Computed values

When an F atom (in C2F3; bonded to C; F-C 1.37 Å; one of 2 alike) of reacted hexafluorobutadiene (split into C2F3 (on N and Si), C2F2 (on N and Si) and F (on Si)) on clean β-Si3N4(0001) slab (coverage 0.67 per nm²) is calculated with r2SCAN ΔSCF on r2SCAN+rVV10 geometries (remark: not checked against measurements; the surface is metastable, as it has a lower form; other products may be lower), the initial-state part of the F 1s shift (relative to F bonded to C in gaseous C4F6, F-C 1.31 Å) is -1.07 eV.

When the Cl_C–Sc_Si pair in 4H-SiC (P63mc) (4H polytype, charge -1, spin 1/2, on the hexagonal site of C and the quasi-cubic site of Si, about C1 symmetry, nucleus: C with 4 Si at 1.83 to 1.90 Å, 1.83 Å from the atom with the most spin) is calculated with PBEsol on HSE06 geometries, the isotropic ¹³C hyperfine coupling constant is 26.6 MHz, the dipolar part of the ¹³C hyperfine interaction, (A∥ − A_iso)/2 is 1.57 MHz and the ∫(ρ↑ − ρ↓) dV over the atom's Voronoi cell is 0.029 electrons.

When the Sc_Hf–V_O pair in HfZrO4 (Pc) (on the O site with 2 Hf + 2 Zr neighbours at a mean 2.19 Å, net spin 0 μB at charge -1 and 1 μB at charge -2) is calculated with r2SCAN + one-dimensional multiphonon theory with HSE06 coupling (remark: the pair isn't bound at some charges; from an extrapolated curve; such values missed their lab check badly, and real capture can be far faster), the direct MPE electron capture cross section at 300 K (initial charge -1) is 1.3e-18 cm².

When Ba,W-codoped polar orthorhombic HfO2 (Pca2₁) with 3.12% Ba and 3.12% W on the cation sites (stress-free, one quasi-random Hf30BaWO64 cell, uniform polarization reversal with the polar and spacer layers swapping roles) is calculated with r2SCAN+rVV10 (remark: not checked against measurements), the barrier height for polarization switching is 64.3 meV per formula unit, the energy difference between the reversed and initial states at fixed dopant positions is 0.9 meV per formula unit and the c-axis spontaneous polarization, half the polarization change on switching is 52.9 μC/cm².

We ran LAK on r2SCAN geometries on an O atom (bonded to 1 In, 1 Ga and 2 Zn; 3.86 Å from the defect) at interstitial H (charge +1; as a hydroxyl; nearest metals Ga at 2.3 Å, Zn at 2.4 Å, Zn at 2.5 Å, Zn at 2.7 Å and Ga at 2.9 Å) in amorphous In-Ga-Zn oxide (In:Ga:Zn = 1:3:2) (remark: such values missed their lab check; a learned potential made the glass; includes a lasting rearrangement of the glass; the sign means little, as η is near 1) and found that its ¹⁷O quadrupole coupling C_Q (eQV_zz/h) is -2.23 MHz.

We ran ωB97M-V/C-PCM//B3LYP-D4 on the cleavage of the Si–H bond in the Si(SiH3)3–H cluster model of silicon by F⁻ in aqueous solution (no further explicit waters, etchant at 1 mol/L, associative path) (remark: this method missed its lab check; the change with temperature is unreliable; rough, as its top isn't a saddle; with so few waters the barrier may be far off) and found that its log10(k_Eyring/s⁻¹) per bond at 80 °C with 1 mol/L etchant is -1.5.

We ran rev-vdW-DF2//r2SCAN+rVV10 on the reaction N2H4(g) → N2H3* + H* (dissociative adsorption; N2H3 goes to the Al atom and H to the N atom) at two bonded surface atoms (bare Al and bare N) on bare (11-20) face of AlN (1.07 nm² cell) (remark: r2SCAN+rVV10 missed its lab check on barriers) and found that its activation energy from the adsorbed state is 1.69 eV, its E(TS) − E(separated reactants) is -0.73 eV and its Ea,rev is 1.15 eV.

We ran r2SCAN-D4/SMD//B3LYP-D4 on Ge–Ge oxidation in GeHF2–GeH3 (Ge cluster model) by HO2⁻(aq) (3 further explicit waters, etchant at 1 mol/L, an alternative to the lowest path found, multistep oxidation) (remark: this method missed its lab check; rough, as a constrained structure stands in for a saddle; ωB97M-V's barriers for Ge and SiGe are far above those from measured etch rates) and found that its Gibbs free energy barrier at 25 °C (largest rise from the reactants or any preceding minimum) is 75.6 kJ mol⁻¹.

When Cu diffusion along the coincidence interface of Ru(0001) with β-Si3N4(0001) (matched at 25:3 surface cells, rotated by 30°, Si3N4 strained by 2.6% and 2.6%) is calculated with r2SCAN meta-GGA (remark: this method missed its lab check; an idealized interface), the activation enthalpy of diffusion in the [2-1-10] direction, including any defect formation enthalpy is 3.30 eV, the activation enthalpy of diffusion in the [01-10] direction, including any defect formation enthalpy is 3.30 eV, the activation energy in the easiest direction minus the bulk value is -1.45 eV and the Qgb − Qv + E_seg (minimum over directions, E_seg < 0 for segregation) is -2.42 eV.

When the step BF* + H* → HF* + B* on the (100) facet of Ir is calculated with RPBE//rev-vdW-DF2 (remark: not checked against measurements), the reaction energy with each species adsorbed separately is 1.49 eV.

When a Zn atom (bonded to 4 O at 1.94 to 2.01 Å) in amorphous 2:1:2 indium-gallium-zinc oxide (defect-free, quenched sample 6) is calculated with HSE06 on r2SCAN geometries (remark: such values missed their lab check; a learned potential made the glass), the nuclear quadrupole coupling constant C_Q of ⁶⁷Zn is 11.4 MHz.

We ran r2SCAN on r2SCAN+rVV10 geometries on a C atom (in C11H24HfN3; bonded to H, 2 C and Hf; one of 5 alike) of reacted HfCp(NMe2)3 (turned into C11H24HfN3 (with H from the slab, on O)) on Ge(100)-(2×1), with one OH and one H on each dimer, and every OH on the same side of the row (coverage 0.78 per nm²) (remark: other products may be lower) and found that its C Bader charge (ground state) is -0.20 e, its q_Bader(C) with the core hole (hole charge included) is -1.27 e and its Bader electrons gained by the adsorbate upon core-hole creation (overestimates the charge transfer) is 0.13.

We ran r2SCAN meta-GGA on an In atom (bonded to 5 O; 3.78 Å from the defect) at an O vacancy (charge 0; the missing O was bonded to 3 In; nearest metals In at 1.6 Å, In at 1.9 Å, In at 2.1 Å, In at 3.6 Å and In at 3.6 Å) in a-InZnO (In:Zn = 5:1) (remark: such values missed their lab check, which had only other elements; a learned potential made the glass) and found that its nuclear quadrupole interaction constant C_Q(¹¹⁵In) is 232 MHz and its quadrupolar asymmetry is 0.25.

When the Si_Al–V_O pair in theta-Al2O3 (charge 0, spin 1/2, on the Al site with 4 O at a mean 1.77 Å and the O site with 3 Al at a mean 1.79 Å, about C1 symmetry, nucleus: Al with 3 O at 1.81 to 1.87 Å and 1 Si at 2.45 Å, 2.99 Å from the atom with the most spin) is calculated with DD-PBE0 on HSE06 geometries (remark: the isotropic part lacks core polarization), the isotropic component of the aluminum-27 hyperfine interaction is 47.9 MHz and the axial part b of the aluminum-27 hyperfine interaction (A∥ = A_iso + 2b) is 17.8 MHz.

When Si–Ge oxidation by HO2⁻(aq) in SiGe modeled as the Si(OH)3-Ge(SiH3)3 cluster (3 further explicit waters, etchant at 1 mol/L, multistep oxidation) is calculated with LC-ωPBE-D3(BJ)/SMD//B3LYP-D4 (remark: this method missed its lab check; the change with temperature is unreliable; another path, with a much lower barrier, may be taken instead; ωB97M-V's barriers for Ge and SiGe are far above those from measured etch rates), the log10(k_Eyring/s⁻¹) per bond at 80 °C with 1 mol/L etchant is 3.8.

When atomic H adsorbed on Ru(0001) precovered with 1.9 (MeCp) per nm² (1.59 nm² cell) is calculated with r2SCAN+rVV10//rev-vdW-DF2 (remark: the same calculation in rev-vdW-DF2 missed its lab check on clean surfaces; the clean surface's cell may differ in width), the change in E_ads with respect to the pristine surface (positive = less strongly bound) is -0.04 eV.